{"compound": "CrPt7", "space_group": "I4/mmm", "system": "-3% uniaxial strain along [001]", "method": "r2SCAN", "cell length a [Å]": 3.966, "unit-cell parameter c [Å]": 15.25, "ρ_calc [g/cm³]": 19.63, "avg. NN distance r_NN [Å]": 2.723, "shortest bond length from Cr to its first coordination sphere [Å]": 2.708, "longest Cr–neighbour distance in the first coordination sphere [Å]": 2.804}
{"compound": "orthorhombic Ti5Ge", "space_group": "Cmmm", "method": "PBEsol", "volume per atom [Å³ per atom]": 15.9}
{"compound": "tetragonal Al4Hf2Zr", "space_group": "I4/mmm", "system": "in the ZrTa2Al4 lattice", "method": "SG4", "density of states N(E) averaged over approximately E_F ± 0.2 eV [states/eV per atom]": 0.607}
{"compound": "cubic NbAlPb2O6", "space_group": "Fm-3m", "method": "HSE06", "calculated E_g [eV]": 3.67}